Computed values

MoWFe₂Ga₄Ge₄ (I4̄2m, no. 121) | MACE-MPA-0 (machine-learned potential) | ΔEf -0.01 eV/atom
AlAsS₂Se₂ (P4̄, no. 81), uniaxial strain ε = +2% along [110] | PET-OMat-S+D3(BJ) (machine-learned potential) | atomic volume 26.0 Å³/atom